With r2SCAN+rVV10, we obtain for hexagonal tantalum disulfide (0001)/cubic SiGe(110) a shortest nearest-neighbour distance across the interface of 2.19 Å and an interfacial dipole shift of 1.75 eV.
With r2SCAN with hybrid band edges, we obtain for an a-Sc₀.₆Ti₀.₄O₁.₇/SiGe gate stack (remark: a learned potential made the glass; this method failed its lab check) a conduction band offset (barrier for electrons) of 1.162 eV and a valence band offset (barrier for holes) of 3.19 eV.
With r2SCAN+rVV10, we obtain for NaTl-type LiGa(111)/cubic SiGe(110) (remark: this method failed a lab check: work of separation) a work of separation of 1.67 J m-2.
Calculations on cubic zirconia(111)/cubic lithium chloride (100) with r2SCAN+rVV10 yield a work of separation of 0.32 J m-2, a shortest nearest-neighbour distance across the interface of 1.99 Å and an interfacial dipole shift of 0.11 eV.
With r2SCAN+rVV10 with HSE06 band edges, we obtain for Cmcm MgTi2O5(001) on Ibam SiSe2(100) a valence band offset ΔEv (positive if lower in SiSe₂) of 0.16 eV and a conduction band offset ΔEc (positive if lower in SiSe₂) of 1.95 eV.
Calculations on P-4m2 AlInAs2(100) [zincblende (110)] on P42/mnm FeGa3(001) with r2SCAN+rVV10 yield a work of separation of 1.62 J m-2, a shortest nearest-neighbour distance across the interface of 2.42 Å and an interfacial dipole shift of 0.43 eV.
With HSE06 + SOC, we obtain for the Zn₀.₈₇₅Mg₀.₁₂₅Se₀.₉₃₇₅Te₀.₀₆₂₅/GaAs₀.₇₅P₀.₁₂₅Sb₀.₁₂₅ heterojunction, strained to Ge (110) a valence band offset ΔEv (positive if lower in GaAs₀.₇₅P₀.₁₂₅Sb₀.₁₂₅) of -1.047 eV, a calculated band gap Eg of Zn₀.₈₇₅Mg₀.₁₂₅Se₀.₉₃₇₅Te₀.₀₆₂₅ of 2.267 eV and a calculated band gap Eg of GaAs₀.₇₅P₀.₁₂₅Sb₀.₁₂₅ of 1.197 eV.
With r2SCAN with HSE06 band edges, we obtain for a crystalline niobium gate electrode on a-ZrO₂, with 7 interfacial O atoms per nm² (remark: a learned potential made the glass; doubtful) a ΦBp of 3.813 eV.
Calculations on Amm2 BaTiO3(010) on R-3m RbHoS2(10-14) with r2SCAN+rVV10 yield a work of separation of 0.91 J m-2, a shortest nearest-neighbour distance across the interface of 2.18 Å and an interfacial dipole shift of -0.47 eV.
Calculations on P-4m2 AlGaAs2(100) [zincblende (110)] on P-4m2 Si3Ge(112) [diamond structure (110)], fit 2 with hybrid DFT (HSE06) (remark: not checked against measurements) yield a valence band offset ΔEv (positive if lower in Si₃Ge) of -0.47 eV and a conduction band offset ΔEc (positive if lower in Si₃Ge) of 0.46 eV.
Calculations on the tetragonal copper aluminum disulfide (103)/tetragonal CuBSe₂(103) interface with hybrid DFT (HSE06) (remark: not checked against measurements) yield a valence band offset ΔEv (positive if lower in CuBSe₂) of -0.86 eV and a conduction band offset ΔEc (positive if lower in CuBSe₂) of -0.07 eV.
With r2SCAN+rVV10 with HSE06 band edges, we obtain for F-43m NbRuSb(110) on F-43m GaN(110) a valence band offset ΔEv (positive if lower in GaN) of 1.50 eV and a conduction band offset ΔEc (positive if lower in GaN) of -0.51 eV.
Calculations on orthorhombic bismuth vanadate (010)/trigonal BaMg₂P₂(0001) with r2SCAN+rVV10 yield a work of separation of 1.09 J m-2, a shortest nearest-neighbour distance across the interface of 1.98 Å and an interfacial dipole shift of 0.87 eV.
With r2SCAN with HSE06 band edges, we obtain for a film of CuZn on AlGaN₂(0001) (remark: this method failed its lab check) a ΦBn of 1.71 eV and a ΦBp of 2.47 eV.
With r2SCAN+rVV10, we obtain for orthorhombic nickel monosilicide (001)/trigonal BaMg₂P₂(101̄1) (remark: this method failed a lab check: work of separation) a work of separation of 1.32 J m-2.
With r2SCAN with HSE06 band edges, we obtain for a film of nickel germanide on O-terminated diamond(111) (remark: this method failed its lab check) a ΦBn of 3.88 eV and a ΦBp of 1.42 eV.
With r2SCAN+rVV10, we obtain for P43212 SiO2(100) on Fm-3m Na2Te(111) a work of separation of 1.25 J m-2, a shortest nearest-neighbour distance across the interface of 2.20 Å and an interfacial dipole shift of 2.80 eV.
Calculations on L12 CuAu₃(111)/rhombohedral bismuth selenide (0001) with r2SCAN+rVV10 (remark: this method failed a lab check: work of separation) yield a work of separation of 0.63 J m-2.
Calculations on a film of palladium on InAlAs₂(110) with DFT (r2SCAN) yield an areal energy density of the interface of -1.58 J m-2.
With r2SCAN+rVV10 with HSE06 band edges, we obtain for tantalum(V) nitride (110) covered by antimony(0001) a ΦBn of 0.74 eV.
Calculations on tetragonal Bi₂OS₂(001)/c-BN(100) with r2SCAN+rVV10 yield a work of separation of 0.57 J m-2, a shortest nearest-neighbour distance across the interface of 1.93 Å and an interfacial dipole shift of -0.72 eV.
With r2SCAN+rVV10, we obtain for aluminum nitride (101̄0) covered by molybdenum(110) (remark: this method failed its lab check) a work of separation of 3.05 J m-2, a work of adhesion (limited to the metal's work of cohesion) of 3.05 J m-2 and a Young contact angle θY of 95 deg.
With r2SCAN+rVV10 with HSE06 band edges, we obtain for the α-Mg₃Sb₂(0001)/cubic carbon(111) interface a valence band offset ΔEv (positive if lower in C) of 0.34 eV and a conduction band offset ΔEc (positive if lower in C) of -4.45 eV.
Calculations on amorphous GaNdO3 on 4H-SiC with dielectric-dependent PBE0 (remark: a learned potential made the glass; 4f levels left out) yield a calculated electronic band gap of the insulating layer of 5.163 eV.
With DFT (r2SCAN), we obtain for a film of calcium on aluminum arsenide (001) an areal energy density of the interface of -2.31 J m-2.
Calculations on a crystalline Ti₃Hf gate electrode on a-ZrO₂, with 4.5 interfacial O atoms per nm² with DFT (r2SCAN) (remark: a learned potential made the glass) yield a vacuum WF of the gate electrode with the dielectric removed of 4.119 eV and a work per unit area to separate the interface without relaxation of 4.699 J m-2.
With r2SCAN+rVV10, we obtain for bcc tantalum(110)/monoclinic hafnium trisulfide (001) (remark: this method failed a lab check: work of separation) a work of separation of 3.54 J m-2.
With DFT (r2SCAN), we obtain for a crystalline MoNbC₂ gate electrode on a-HfSiO₄, with 2 interfacial O atoms per nm² (remark: a learned potential made the glass; this method failed its lab check) an effective work function of 5.604 eV.
With r2SCAN+rVV10, we obtain for cubic hafnium oxide (111) (distorted by relaxation)/δ-NbN(100) (remark: an idealized interface; this method failed its lab check) an inverse interface capacitance (electronic response only) of -0.2 m²/F and an extra SiO₂-equivalent thickness with electronic screening only of -0.1 Å.
With r2SCAN with HSE06 band edges, we obtain for YNi3 on AlN(000-1) (remark: this method failed its lab check) a ΦBn of 2.62 eV and a ΦBp of 2.98 eV.
Calculations on F-43m AlSb(110) on P-4m2 Ga2AsP(112) [zincblende (110)] with r2SCAN+rVV10 yield a work of separation of 0.85 J m-2, a shortest nearest-neighbour distance across the interface of 2.41 Å and an interfacial dipole shift of -0.06 eV.
Calculations on NbAu2 on 6H-SiC(000-1) with DFT (r2SCAN) yield an areal energy density of the interface of 1.77 J m-2.